Simulation summary

Within DFT-r2SCAN, a pair made of hydrogen in an interstitial position and hydrogen in an interstitial position in c-BN (charge 0, atom: B with 2 H at 1.09 to 1.44 Å and 3 N at 1.54 Å, 1.1 Å from the defect) is found to have a ground-state q$_{Bader}$(B) of 2.04 e and a B Bader charge variation ΔQ with respect to the perfect lattice of -0.15 e.

Within TASK on r2SCAN+rVV10 geometries, a shorted capacitor of polar (Pca21) Hf0.5Zr0.5O2 (001) on W(110) and under Mo(110) (8 cation planes thick, ordered alloy, bcc W and bcc Mo strained to fit the film, abrupt single-domain model, polarization counted from cubic fluorite, at the bottom electrode) (remark: the same calculation in r2SCAN+rVV10 missed its lab check; sensitive to the k-mesh; includes any change in the interface's bonding) is found to have a change in electron barrier height on polarisation reversal (pointing away from the electrode minus towards it) of -0.37 eV.

Within ωB97M-V/SMD//B3LYP-D4, Si–Si bond cleavage in SiH(SiH$_{3}$)(OH)-SiH$_{3}$ (a cluster model of silicon) via acid hydrolysis with aqueous H$_{3}$O⁺ (with 3 extra explicit water molecules and 1 M etchant, via an associative route) (remark: this method missed its lab check; probably too high, as the hydronium must stay beside the bond) is found to have a ΔG$_{RC}$ relative to isolated reactants (T = 25 °C) of 28.3 kJ mol⁻¹, a Gibbs energy of activation for TS1 measured from the separated reactants (Si-O formation and H transfer, 25 °C) of 58.1 kJ mol⁻¹, a second transition-state free energy at 25 °C for silicon–silicon bond cleavage with 2 hydrogen transfers, referenced to infinitely separated reactants of 153.3 kJ mol⁻¹ and a G(product complex) − G(separated reactants) at 25 °C of -58.2 kJ mol⁻¹.

Within HSE06 on r2SCAN geometries, an O atom (bonded to 1 In and 2 Zn; 3.45 Å from the defect) at an O vacancy holding one H (charge +1; as H on metal; the missing O was bonded to 1 In and 2 Zn; nearest metals In at 1.8 Å, Zn at 2.1 Å, Zn at 2.7 Å, In at 3.6 Å and In at 3.6 Å) in amorphous In-Zn oxide (In:Zn = 5:1) (remark: such values missed their lab check; a learned potential made the glass) is found to have a nuclear quadrupole coupling constant C_Q of ¹⁷O of 5.74 MHz.

Within optB88-vdW//r2SCAN+rVV10, HfCl4 adsorbed on a full inhibitor layer of butanoic acid (bound by nPrCOOH → C4H7O2* + ½ H2; 6.3 per nm²) on bare ruthenium(0001) (1.57 nm² supercell) (remark: not checked against measurements) is found to have an E$_{ads}$ of the molecule (negative = bound) of -0.46 eV.

Within ωB97M-V/C-PCM//B3LYP-D4, the aqueous cleavage of the Sn-O bond of Sn(OH)3-OGa(OH)2(H2O) (a cluster model of an oxide of In, Ga, Zn or Sn, such as IGZO or ITO) by H2O2 (keeping its O-O bond) (3 further explicit waters, etchant at 1 mol/L, a path on which the metal first binds the new group) (remark: this method missed its lab check; the change with temperature is unreliable; the metal has fewer neighbors than in many solids, so may react far more easily than its film; the metal may hold too few waters; ωB97M-V's barriers on metals are below measured ones; forms with a further bridge, which can be much lower, were left out) is found to have a log₁₀(k$_{TST}$/s⁻¹) per bond (80 °C, [etchant] = 1 M) of 2.9.

Within ωB97M-V//ωB97X-D3(BJ), the gas-phase ion-pair formation e⁻ + Hhfac → CF3C(OH)CC(O)CF3⁺ (rearranged) + H⁻ + e⁻ (parent molecule: hexafluoroacetylacetone (enol)) (remark: not checked against measurements) is found to have a reaction threshold energy from thermochemistry at 0 K of 13.74 eV.

A Ga atom (bonded to 4 O; 3.70 Å from the defect) at interstitial H (charge -1; as H on metal; nearest metals Ga at 1.5 Å, Ga at 2.5 Å, Ga at 2.6 Å, Zn at 3.2 Å and Ga at 3.4 Å) in low-density a-InGaZnO$_{4}$ (ρ = 5.53 g/cm³) was studied in HSE06 on r2SCAN geometries (remark: such values missed their lab check; a learned potential made the glass; usually not the lowest form at this charge; includes a lasting rearrangement of the glass), where its ⁷¹Ga quadrupolar coupling constant C_Q equals 17.2 MHz.

An inhibitor layer of trimethoxy(phenyl)silane (bound by SiPh(OMe)3 + H* → SiC8H11O2* + CH4O) on non-crystalline SiO$_{2}$ with 4.1 surface OH groups per square nanometer (1.45 nm² supercell) was studied in optB88-vdW//r2SCAN+rVV10 (remark: r2SCAN+rVV10 missed its lab check on layers' densities and losses; one patch of a glass that a learned potential made; the slab has a lower form; this layer may not form), where its saturated surface coverage, with filling stopped when sites run out or the energy gain per further molecule is more than 0.5 eV below that of the first equals 2.1 molecules per nm².

Within r2SCAN+rVV10//rev-vdW-DF2, CH$_{3}$C(CH$_{2}$)NC(a) → CH$_{3}$C(CH)NC(a) + H(a) on NiSi(111)-Ni/Si (remark: the same calculation in rev-vdW-DF2 missed its lab check; the surface itself rearranges; the barrier may be far too high, as the path may not begin at the reactant's lowest pose) is found to have an activation barrier relative to the adsorbed reactant of 1.54 eV.

Within ωB97M-V//ωB97X-D3(BJ), the gas-phase ion-pair formation e⁻ + GaHCl → GaCl⁺ + H⁻ + e⁻ (remark: not checked against measurements) is found to have a reaction threshold energy from thermochemistry at 0 K of 10.08 eV.

Within PBEsol + Landauer transport, the Mo-terminated A15 Mo3Al(001) / 8.2 O atoms per nm² / AlMo2-terminated A15 Mo3Al(001) junction (bottom layer named first, in-plane close-packed directions parallel) (remark: the same calculation in r2SCAN missed its lab check on sharp joins of pure metals; an idealized interface; a lower structure may exist) is found to have an AR of 2.88 fΩ m², a mean probability of electron backscattering at the interface of 61.5 % and a conductance per area from the Landauer formula of 0.2136 ×10¹⁵ S/m².